Computed values

CoGeRuO6 (No. 163) by r²SCAN+U -> formation energy -1.3 eV per atom
Sr2Mg6Si3 (P-62m) by r2SCAN meta-GGA -> reflectance (450 nm) 50 %, reflectance (550 nm) 49 %, reflectance (633 nm) 46 %, reflectance (650 nm) 46 %